The oxygen vacancy (VO) in monoclinic hafnium oxide (P2₁/c) (charge +1, spin 1/2, on the O site with 3 Hf at a mean 2.08 Å, about C1 symmetry, nucleus: Hf with 6 O at 2.03 to 2.22 Å, 3.44 Å from the atom with the most spin) was studied in HSE06 (remark: hardly checked against measurements for such a metal; the orbital term is left out, and may be large; the isotropic part lacks core polarization), where its smallest-magnitude principal value of the ¹⁷⁷Hf hyperfine tensor equals 49.9 MHz, its ¹⁷⁷Hf A-tensor eigenvalue of intermediate magnitude equals 53.6 MHz and its largest-magnitude principal value of the ¹⁷⁷Hf hyperfine tensor equals 78.5 MHz.